DFT results

| Compound | Symmetry | Method | Density of states within about 0.2 eV of the Fermi level [states/eV per atom] |
|---|---|---|---|
| HfTaAl | P6₃/mmc, hexagonal | TPSS | 0.370 |
| Au₆In₂Bi | C2/m, monoclinic | DFT (PBEsol) | 0.359 |